Computed values

We ran r2SCAN+rVV10 on amorphous Ge23As9Se68 (remark: a learned potential made the glass) and found that its harmonic heat capacity (100 K) is 0.218 J/(g K), its harmonic heat capacity (150 K) is 0.262 J/(g K), its harmonic heat capacity (200 K) is 0.285 J/(g K), its harmonic heat capacity (250 K) is 0.298 J/(g K), its harmonic heat capacity (300 K) is 0.305 J/(g K) and its harmonic heat capacity (400 K) is 0.313 J/(g K).